Crystal	Symmetry	Case	Functional	Result	measured
Ta2PtSe2	I4/mmm	-	r2SCAN+rVV10	crystallographic density Dx 12.64 g cm⁻³; energy above the convex hull of competing phases 291 meV per atom; energy of cohesion 6.20 eV/atom; density of states at the Fermi energy 0.66 per eV per atom	-
YCuO3	Pnma	-	r2SCAN+U	crystallographic density Dx 6.17 g cm⁻³; energy above the convex hull of competing phases 61 meV per atom	-
Sb2Se3	C2/m	no spin	r2SCAN+rVV10	crystallographic density Dx 5.75 g cm⁻³; energy of cohesion 3.01 eV/atom	Sb2Se3 (Pnma): cohesive energy = 2.82 eV per atom (heats of formation); Sb2Se3 (orthorhombic, Pnma): density = 5.84 g/cm³
Ba3InTa4O12	Im-3m	-	r2SCAN	crystallographic density Dx 8.82 g cm⁻³; energy above the convex hull of competing phases 115 meV per atom; energy of cohesion 6.68 eV/atom; density of states at the Fermi energy 0.21 per eV per atom	-
Mg2W3O8	P213	-	r2SCAN	crystallographic density Dx 7.87 g cm⁻³; energy above the convex hull of competing phases 147 meV per atom; energy of cohesion 6.15 eV/atom	-
LiPdH3	R-3c	-	r2SCAN	crystallographic density Dx 4.61 g cm⁻³; energy above the convex hull of competing phases 11 meV per atom; energy of cohesion 2.84 eV/atom; density of states at the Fermi energy 0.11 per eV per atom	-
CaTiVCo2Sb3	P3m1	-	r2SCAN	crystallographic density Dx 6.50 g cm⁻³; energy above the convex hull of competing phases 41 meV per atom; energy of cohesion 4.14 eV/atom	-
c-HfO2	-	-	r2SCAN	crystallographic density Dx 10.86 g cm⁻³; energy above the convex hull of competing phases 78 meV per atom; energy of cohesion 7.77 eV/atom	density = 10.43 g/cm³ (cubic); HfO2 (monoclinic, P21/c): cohesive energy = 7.6959 eV per atom (0 K)
ordered Ga1.5Al1.5O4	R3m	-	r2SCAN	crystallographic density Dx 4.53 g cm⁻³; energy of cohesion 5.60 eV/atom	-
Nb6AlAs	Pm-3	-	r2SCAN	crystallographic density Dx 8.00 g cm⁻³; energy above the convex hull of competing phases 49 meV per atom; energy of cohesion 5.95 eV/atom; density of states at the Fermi energy 1.41 per eV per atom	-
OsTe2	Pnma	-	r2SCAN	crystallographic density Dx 10.42 g cm⁻³; energy above the convex hull of competing phases 63 meV per atom; energy of cohesion 4.30 eV/atom	-
HfTaB2N	R3m	-	r2SCAN	crystallographic density Dx 12.96 g cm⁻³; energy above the convex hull of competing phases 138 meV per atom; energy of cohesion 7.42 eV/atom; density of states at the Fermi energy 0.17 per eV per atom	-